Simulation summary

V_O+H complex in a-InWO with In:W = 14:1, mean over sites; DD-PBE0 + transition-state theory with r²SCAN prefactors (remark: a learned potential made the glass; not checked against measurements; only 6 of 12 sites gave a value; in r2SCAN it would probably ionise first at most sites); log10 rate constant (s⁻¹) at 100 °C for transfer of H from metal to oxygen forming OH, lowest-barrier path, charge state +1: -4.0; log10 rate constant (s⁻¹) at 250 °C for transfer of H from metal to oxygen forming OH, lowest-barrier path, charge state +1: 0.8; log10 rate constant (s⁻¹) at 400 °C for transfer of H from metal to oxygen forming OH, lowest-barrier path, charge state +1: 3.6